* ordered Hg0.5Zn0.5Se0.25Te0.75 (space group R3m): PET-OMAD-S (machine-learned potential) atomic volume 29.8 A^3/atom